Ag$_{5}$In$_{3}$ (P3m1), neutral Ag vacancy (site 1 of 5), 32-atom supercell | r2SCAN+rVV10 | density of states within about 0.4 eV of the Fermi energy: 0.315 states/eV per atom
fluorite-type PtSn$_{2}$ | DFT (r2SCAN) | density of states within about 0.4 eV of the Fermi energy: 0.325 states/eV per atom